DFT results

When Sn<sub>3</sub>Ba<sub>2</sub>O<sub>8</sub> (P2<sub>1</sub>/m) (gap: HSE06, wavelength: 589, thickness: 500) is calculated with r²SCAN with independent particles and HSE06's gap, at 589 nm, the index of refraction at λ = 589 nm (if hν is below the direct bandgap) is 1.83 and the refractive-index anisotropy Δn at 589 nm (when below the direct energy gap) is 0.064. We ran r²SCAN+rVV10 on HgNd<sub>4</sub>Te<sub>3</sub> (Cmmm) and found that its mass density is 7.62 g/cm3, its signed distance to the hull of all other phases (positive above) is 8 meV atom⁻¹ and its electronic density of states at the Fermi level N(E<sub>F</sub>) is 0.36 per eV per atom. When half-Heusler titanium nickel stannide is calculated with HSE06, the computed energy gap is 0.60 eV. We ran r2SCAN on AlTb<sub>2</sub>Ge<sub>3</sub> (Pnma) and found that its mass density is 7.37 g/cm3, its signed distance to the hull of all other phases (positive above) is 3 meV atom⁻¹ and its electronic density of states at the Fermi level N(E<sub>F</sub>) is 0.36 per eV per atom. We ran r2SCAN on the (02-1) surface of Ni<sub>3</sub>Fe<sub>4</sub> (P-1) and found that its work function is 4.90 eV. When Sb<sub>2</sub>As<sub>3</sub>Se<sub>9</sub> (P2<sub>1</sub>/c) is calculated with r²SCAN+rVV10, the magnetic moment per atom is 0.00 μ_B/atom. We ran r2SCAN on CuMgAs (F-43m) and found that its elastic shear modulus is 43 GPa and its Young's modulus of elasticity is 111 GPa. We ran Boltzmann equation in r²SCAN+rVV10 on CdMgTe<sub>2</sub> (P-4m2) and found that its off-diagonal fraction κ<sub>OD</sub>/κ<sub>L</sub> at room temperature (BTE, r2SCAN) is 1.00 %, its max/min LTC anisotropy at room temperature (DFT-r2SCAN + BTE) is 1.14, its minimum over directions of the lattice thermal conductivity κ<sub>l</sub> at room temperature from r2SCAN Boltzmann transport is 4.85 W/(m K), its average relative linewidth ⟨Γ/ω⟩ at room temperature from the r2SCAN phonon Boltzmann equation is 1.30 % and its directionally averaged lattice thermal conductivity κ<sub>L</sub> at room temperature from the r2SCAN phonon BTE is 5.29 W/(m K).